r2SCAN+rVV10//rev-vdW-DF2 predicts that orthorhombic PtF6 [Pnma] (remark: not checked against measurements; open d shells are described poorly without a U) has a ΔHf(298 K) from Pt(s) and F2(g, 1 bar), harmonic approximation of -1.230 eV/atom. rev-vdW-DF2 gives HfBr4 (hafnium tetrabromide) [C2/c] (remark: not checked against measurements; has imaginary modes) a ΔHf(298 K) from Hf(s) and Br2(g, 1 bar), harmonic approximation of -1.631 eV/atom. optB88-vdW//rev-vdW-DF2 predicts that VZn3 [Pm-3m] (remark: not checked against measurements) has an enthalpy of formation at 298 K (harmonic approximation) of -0.048 eV/atom. rev-vdW-DF2 predicts that AlI3 (aluminum iodide) [P21/c] (remark: not checked against measurements) has a ΔHf(298 K) from Al(s) and I2(g, 1 bar), harmonic approximation of -0.938 eV/atom. optB88-vdW//rev-vdW-DF2 predicts that TaB [Cmcm] (remark: not checked against measurements) has an enthalpy of formation at 298 K (harmonic approximation) of -0.774 eV/atom. RPBE//rev-vdW-DF2 gives PdH (palladium hydride) [Fm-3m] (remark: not checked against measurements; counts from a falsely ferromagnetic state of an element; has imaginary modes) a ΔHf(298 K) from Pd(s) and H2(g, 1 bar), harmonic approximation of -0.033 eV/atom. optB88-vdW//rev-vdW-DF2 predicts that O3 V1 [C2/m] (remark: not checked against measurements; has imaginary modes; open d shells are described poorly without a U) has a ΔHf(298 K) from V(s) and O2(g, 1 bar), harmonic approximation of -2.128 eV/atom. r2SCAN+rVV10//rev-vdW-DF2 predicts that MoCl3 (molybdenum trichloride) [C2/c] (remark: not checked against measurements; open d shells are described poorly without a U) has a ΔHf(298 K) from Mo(s) and Cl2(g, 1 bar), harmonic approximation of -1.239 eV/atom.